crystal	space group	system	theory	remark	result
WAs2	C2/m	Ru substitutional on W, 1 of 12 replaced	AM05	-	mean density of states in a window of roughly ±0.4 eV centred on E_F 0.393 states/eV per atom
NiAs-type AlAs	-	Hg substitutional on Al, 1 of 18 replaced	r2SCAN meta-GGA	-	mean density of states in a window of roughly ±0.4 eV centred on E_F 0.193 states/eV per atom
ordered Zr0.5Ti0.5Te2	P2/m	Ru substitutional on Ti, 1 of 4 replaced	HSE06 hybrid DFT	-	mean density of states in a window of roughly ±0.4 eV centred on E_F 0.246 states/eV per atom
Mg3Ag2Ga4Al2	P-3m1	neutral Ga vacancy (10-fold site), 44-atom cell	r²SCAN+rVV10	-	mean density of states in a window of roughly ±0.4 eV centred on E_F 0.243 states/eV per atom
Sr3Li2AuSn3	R32	-	vdW-DF3-opt2	-	mean density of states in a window of roughly ±0.4 eV centred on E_F 0.340 states/eV per atom
Ta2Si	I4/mcm	Li substitutional on Ta, 1 of 16 replaced	r²SCAN+SOC	-	mean density of states in a window of roughly ±0.4 eV centred on E_F 0.475 states/eV per atom
ReMo2NbS8	Pmm2	neutral Nb on the Mo site (site 1 of 2), 24 atoms per supercell	rVV10	-	mean density of states in a window of roughly ±0.4 eV centred on E_F 0.343 states/eV per atom
MnSr3N3	P6_3/m	-	GGA-PBEsol	-	mean density of states in a window of roughly ±0.4 eV centred on E_F 0.467 states/eV per atom; electron spin polarization in an energy window around E_F 54.43 %; maximum site-projected spin moment 0.874 μ_B
Ga3Rh4Hf	P4/mmm	neutral Rh on the Ga site (site 1 of 3), 32 atoms per supercell	HSEsol	-	mean density of states in a window of roughly ±0.4 eV centred on E_F 0.293 states/eV per atom
SrAg2GaGe	I4mm	-	GGA-PBEsol	-	mean density of states in a window of roughly ±0.4 eV centred on E_F 0.402 states/eV per atom
Co3Ag2Cu2	R3m	Ni substituting for Cu (site 2 of 2), 12.5% Ni	r2SCAN meta-GGA	-	mean density of states in a window of roughly ±0.4 eV centred on E_F 0.630 states/eV per atom; electron spin polarization in an energy window around E_F -55.21 %; total spin magnetic moment of the cell 22.9 μ_B; maximum site-projected spin moment 2.033 μ_B
Ni2Cu2Ca3As4	P-3m1	-	r2SCAN meta-GGA	-	mean density of states in a window of roughly ±0.4 eV centred on E_F 0.366 states/eV per atom
ScSe5	Cmcm	S substitutional on Se (3-fold site), 1 of 30 replaced	HSE06+D3(BJ)	doubtful: the cells may differ in a second way, such as a distortion that only some of them made, so their differences needn't come from the stated change	mean density of states in a window of roughly ±0.4 eV centred on E_F 0.298 states/eV per atom
Mg14SiSb	P-6m2	neutral vacancy on the Mg sublattice (next to 12 Mg), 32 atoms per supercell	vdW-DF-cx	-	mean density of states in a window of roughly ±0.4 eV centred on E_F 0.383 states/eV per atom
Ta2CrFe	Fm-3m	Cu substituting for Fe, 1 in 8	r2SCAN meta-GGA	-	mean density of states in a window of roughly ±0.4 eV centred on E_F 0.451 states/eV per atom
TaNb2O6	P42/mnm	-	SG4	-	mean density of states in a window of roughly ±0.4 eV centred on E_F 0.324 states/eV per atom